DFT results

Sc6UO12 (space group R-3) by HSE -> computed Eg (direct) 4.019 eV
Ni5Co2Sn (space group I4/mmm) by DFT-LDA -> magnetic moment per atom 0.57 μ_B/atom
C16H48Ge4Ga2P2 (space group P-1) by HSE06+D3 (remark: doubtful) -> directionally averaged hole effective mass (harmonic mean) 4.149 m_0
Cu2MnHfS4 (space group I-42m) by HSE -> distance from Hf to its farthest first-shell neighbor 2.405 Å
Al5GaP5As (space group Pmm2) by SevenNet-l3i5 (machine-learned potential) -> lowest optical-branch frequency at the BZ center (negative for an imaginary mode) 71.68 cm^-1
HfMnRhFe (space group F-43m) by PET-OMat-S (machine-learned potential) (remark: doubtful: the cell is unstable against strain in DFT) -> modulus of rigidity (Hill average) 57.27 GPa, VRH Young's modulus 152.4 GPa, c11 201.4 GPa, c12 123.8 GPa, c44 74.32 GPa, VRH Poisson's ratio 0.330
ScHI2 (space group R3m) by rVV10 -> V/N 24.2 A^3/atom
Sb2PBi (space group I-42d) by PET-OMAD-S (machine-learned potential) -> formation enthalpy 0.19 eV/atom
Cu3PSe4 (space group Pmn21) by r²SCAN -> compression modulus 72 GPa
Fe5CoPd4 (space group Cmmm) by GGA-PBEsol -> magnetic moment per atom 1.71 μ_B/atom
famatinite-type In0.75Ga0.25As by PET-OMat-S+D3(BJ) (machine-learned potential) -> c44 35.01 GPa, VRH Poisson's ratio 0.296, Vickers hardness HV from an empirical formula 3.942 GPa, longitudinal sound velocity vl (polycrystalline) 4.056 km s⁻¹, speed of sound (shear waves, polycrystal) 2.185 km s⁻¹, Debye characteristic temperature from elastic data 241.8 K
indium(III) nitride, shear strain of +2.25% between the [1-100] and [11-20] directions by r²SCAN -> E_strain 1.395 meV atom⁻¹, shearing stress (τ) 1.269 GPa
HfPtS3Te (space group P3m1) by DFT-LDA (remark: doubtful: the gap is so narrow that the bands may be inverted) -> electron effective mass 0.60 m_0
Cr2NiGe (space group P4/mmm) by r²SCAN -> V/N 11.6 A^3/atom
Cu2Pd2In3Sn (space group Pmm2) by MACE-MPA-0 (machine-learned potential) -> formation enthalpy -0.21 eV/atom
CuSi (space group P63/mmc) by RPA@r2SCAN -> formation enthalpy 0.53 eV/atom
MnNi2As (space group P4/mmm), (001) in-plane biaxial strain of -2.4%, no out-of-plane cell relaxation by GGA-PBEsol -> density of states within about 0.4 eV of the Fermi energy 0.594 states/eV per atom, maximum site-projected spin moment 2.670 μB, E_strain 17.31 meV atom⁻¹, avg. in-plane stress (+ = tension) -10.52 GPa
C8H10N2O3 (space group Cc), external pressure of 8 GPa by DFT-LDA -> computed Eg (direct) 1.996 eV
HfZr2Ag (space group P4/mmm), (110)-plane biaxial strain: +1% by GGA-PBEsol -> density of states within about 0.2 eV of the Fermi energy 0.785 states/eV per atom, average Fermi velocity 2.777 10⁵ m/s, E_strain 1.378 meV atom⁻¹, avg. in-plane stress (+ = tension) 1.247 GPa
C14H16Cu2N8S4 (space group P-1) by r2SCAN+rVV10 -> computed band-gap energy 0.82 eV
LuScMn4C4 (space group F222), +3.6% biaxial strain in the (001) plane by MVS -> density of states within about 0.2 eV of the Fermi energy 0.808 states/eV per atom
Cu2AlBS4 (space group Fmm2) by GGA-PBEsol -> onset of the high-absorption region (α ≥ 10/μm) 2.820 eV, R(589 nm) 27.04 %, optical constant n at 589 nm 3.160, extinction coefficient κ (λ = 589 nm) 0.135, optical constant n at 193 nm 2.492, extinction coefficient κ (λ = 193 nm) 1.936
GeSnC (space group I41md) by HSE -> computed band-gap energy 0.00 eV
MoCo3B2 (space group P6/mmm) by r²SCAN (remark: doubtful: a missing or small moment may come from starting with too little spin, or none) -> crystal density 8.622 g/cm^3, average nearest-neighbour interatomic distance 2.124 Å, unit-cell parameter a 4.724 Å, lattice parameter c 2.934 Å, average of the 20 shortest interatomic distances from the Mo site 2.780 Å